Calculated properties

Within r²SCAN, the (010) surface of monoclinic Sr2Ag2ZrS5 [C2/m, monoclinic] (5.8 Å film) is found to have an ionization potential of 4.80 eV.

Within r²SCAN, the (100) surface of Y4ScSb5 [I4/m] (9.6 Å film) is found to have an ionization potential of 4.21 eV.

Within r²SCAN, the (001) surface of tetragonal ScAgTe2 [P-42_1m, tetragonal] (18.2 Å film) is found to have an ionization potential of 5.12 eV.

Within HISS, a neutral missing oxygen atom (next to 3 Pt) in a sheet of MnPt3O8 (36-atom cell) (remark: not the ground state) is found to have an ionization potential of 8.91 eV.

Within HSE12, a film, in (100) orientation, of Cs2MoOF5 (about 10 Å thick ({110} on the underlying cubic axes), with Cl for the outermost F) is found to have an ionization potential of 7.03 eV.

Within HSE, the (001) surface of TlFeBr3 [Pnma] (15.1 Å film) is found to have an ionization potential of 6.54 eV.

The (100) surface of tetragonal RbLiZnO2 [I-4m2, tetragonal] (3.5 Å film) was studied in HISS, where its ionization potential equals 5.44 eV.

Within SCAN+rVV10, the (11-20) surface of Ga3Al2P4Sb [R3m] (7.9 Å film) is found to have an ionization potential of 5.32 eV.

Within r²SCAN, the (001) surface of NaScGe2O6 [C2/c] (10.7 Å film) is found to have an ionization potential of 6.16 eV.

Within TPSS, the (100) surface of orthorhombic Pb2SnS3 [Immm, orthorhombic] (8.3 Å film) is found to have an ionization potential of 4.44 eV.

The (11-20) surface of rhombohedral InGaO2 [R-3m, rhombohedral] (9.0 Å film) was studied in r²SCAN, where its ionization potential equals 4.29 eV.

Within vdW-DF3-opt1, a 2D form of TiPtSe4 is found to have an ionization potential of 5.54 eV.

Within sX-LDA, a 2D form of monoclinic AsP5 [Cm, monoclinic] (2 layers) (remark: doubtful) is found to have an ionization potential of 5.30 eV.

Within optB88-vdW, the (100) surface of CaAg2SnS4 [I-42m] (15.3 Å film) is found to have an ionization potential of 5.83 eV.

The (11-20) surface of hexagonal FrZnAs [P-6m2, hexagonal] (4.2 Å film) was studied in HSE, where its ionization potential equals 3.14 eV.

Within HSE, the (100) surface of orthorhombic In3Ga2PSb4 [Imm2, orthorhombic] (8.8 Å film) is found to have an ionization potential of 4.88 eV.